DFT results

Within GGA-PBEsol, hexagonal Cd$_{3}$SeTe$_{2}$ (P$\bar{6}$m2) is found to have a density of states at the Fermi level of 0.312 states/eV per atom.

tetragonal Hf$_{3}$S$_{4}$Si$_{4}$Zr (I4mm) (+1.6% biaxial strain parallel to (100)) was studied in GGA-PBE (remark: doubtful), where its energy relative to the unstrained cell equals 7.025 meV/atom.

Within GGA-PBEsol, tetragonal Be$_{3}$O$_{4}$Zn (I$\bar{4}$2m) (+1% biaxial strain parallel to (001)) is found to have a theoretical band gap of 4.32 eV.

hexagonal Ga$_{2}$La (P6/mmm) (in the unit cell of LaCu$_{2}$) was studied in r²SCAN, where its density of states within about 0.2 eV of the Fermi level equals 0.492 states/eV per atom and its mean Fermi velocity equals 5.153 10⁵ m/s.

Within SevenNet-0 (machine-learned potential), IrNi2Si6 (P-3m1) (remark: without LO-TO splitting) is found to have a highest zone-center phonon frequency of 353 cm⁻¹.

Within RPBE, rhombohedral ordered AlAs$_{0.5}$Sb$_{0.5}$ (R3m) is found to have a hole mass (harmonic mean over directions) of 0.189 m_e.

orthorhombic O$_{5}$Ta$_{2}$ (Cmmm) (+1.5% biaxial strain parallel to (001)) was studied in GGA-PBE (remark: doubtful), where its mean electron effective mass equals 0.42 electron masses.

rhombohedral Fe$_{3}$Mn (R$\bar{3}$m) was studied in LDA, where its density of states within about 0.2 eV of the Fermi level equals 1.322 states/eV per atom, its mean Fermi velocity equals 2.780 10⁵ m/s, its spin polarisation near the Fermi level equals 31.87 % and its largest spin moment on one atom equals 1.811 μB.

Within PET-MAD-S 1.6 (machine-learned potential), trigonal ordered In$_{0.5}$Ga$_{0.5}$P (P3m1) (P3m1 ordering, 12% unlike pairs) is found to have a volume of 23.0 Å³ per atom.

Within r²SCAN, HfTiV2O8 (Cmm2) (-2% biaxial strain in the (010) plane) is found to have a lattice constant a of 6.358 Å, a lattice constant b of 6.576 Å, a lattice constant c of 5.877 Å, a density of 6.167 g/cm³, a mean distance to the nearest neighbour of 1.897 Å and a shortest distance from V to its first shell of neighbours of 1.848 Å.

trigonal Ca$_{2}$Li$_{2}$Mg$_{2}$O$_{5}$ (P$\bar{3}$m1) (in the unit cell of Li$_{2}$Sr$_{2}$Mg$_{2}$O$_{5}$) was studied in GGA-PBE, where its static dielectric constant equals 21.2.

Within PET-OMat-S (machine-learned potential), cubic AlCoIrNi (F$\bar{4}$3m) is found to have a bulk modulus of 200 GPa.

Within GGA-PBEsol, trigonal PbSeSn$_{2}$Te$_{2}$ (P3m1) is found to have a density of 7.145 g/cm³, a mean distance to the nearest neighbour of 3.078 Å, a lattice constant a of 4.405 Å, a lattice constant c of 10.77 Å and a mean distance from the Pb site to its 6 nearest neighbours of 3.137 Å.

Within r²SCAN, cubic Cl$_{6}$K$_{2}$Te is found to have a hole mass (harmonic mean over directions) of 1.828 m_e.

orthorhombic CCo$_{2}$OSr (Fmmm) was studied in GGA-PBE, where its volume equals 15.8 Å³ per atom.

monoclinic CuC$_{5}$N$_{3}$H$_{4}$S (P2$_{1}$) (under 2 GPa pressure) was studied in PBE+D3(BJ) (remark: doubtful), where its mean electron effective mass equals 3.76 electron masses.

rhombohedral Au$_{3}$Co$_{3}$Sn$_{2}$ (R3m) (under 6 GPa pressure) was studied in LDA, where its lattice constant a equals 4.061 Å, its lattice constant c equals 26.18 Å, its density equals 13.39 g/cm³, its mean distance to the nearest neighbour equals 2.524 Å, its shortest distance from Sn to its first shell of neighbours equals 2.506 Å and its longest distance from Sn to its first shell of neighbours equals 2.958 Å.

Within PBE+U, monoclinic Mg$_{2}$Ni$_{9}$O$_{13}$ (C2/m) is found to have a largest spin moment on one atom of 1.700 μB.

trigonal HfN$_{3}$TaV (P3m1) was studied in GGA-PBEsol, where its volume equals 10.1 Å³ per atom.

Within GGA-PBEsol, ZnGa2O4 (Fd-3m) (on the lattice of ZnAl2O4) is found to have a theoretical band gap of 3.15 eV.

Experimentally, NV (Fm-3m) has a shear modulus of 159 GPa (isotropic average). Experimentally, NV (NaCl type, Fm-3m) has a Young's modulus of 357 GPa. WC-type NV was studied in PET-OMAD-S (machine-learned potential), where its shear modulus (Hill average) equals 257.5 GPa, its Young's modulus (Hill average) equals 605.1 GPa, its elastic constant C11 equals 618.0 GPa, its elastic constant C12 equals 123.4 GPa, its elastic constant C13 equals 128.4 GPa and its elastic constant C33 equals 818.2 GPa.

Within GGA-PBE, trigonal CoCuRu (P3m1) (remark: doubtful: it includes the strain energy of another functional's geometry) is found to have a formation energy of 0.22 eV per atom.

tetragonal BiO$_{6}$Sr$_{2}$Ta (I4/m) (in the unit cell of Sr$_{2}$BiVO$_{6}$) was studied in GGA-PBE, where its mean distance to the nearest neighbour equals 2.114 Å and its mean distance from the Ta site to its 6 nearest neighbours equals 1.974 Å.

orthorhombic CoGeNiSi (Pmn2$_{1}$) (-3.6% biaxial (001) strain at constant perpendicular cell length) was studied in LDA, where its density of states within about 0.2 eV of the Fermi level equals 0.327 states/eV per atom, its energy relative to the unstrained cell equals 48.37 meV/atom and its mean in-plane stress, positive in tension equals -19.80 GPa.